compound & space group & case & method & remark & ΔE vs. the FM-initialized calculation [meV per Co atom] \\
\hline
orthorhombic Co$_{2}$Si & - & spin-paired calculation & LDA & doubtful: it includes the strain energy of another functional's geometry & 2.69 \\
cobalt zinc oxide CoZn$_{2}$O$_{3}$ & Cmc2$_{1}$ & spin-paired calculation & PBEsol & doubtful: it includes the strain energy of another functional's geometry & 460.0 \\
fcc Co & - & ferromagnetic (001) sheets with alternating magnetization & WC & doubtful: it includes the strain energy of another functional's geometry & 178.4 \\
Ta-Nb-Co compound TaNbCo$_{4}$ & R$\bar{3}$m & spin-paired calculation & LDA & doubtful: it includes the strain energy of another functional's geometry & -0.77 \\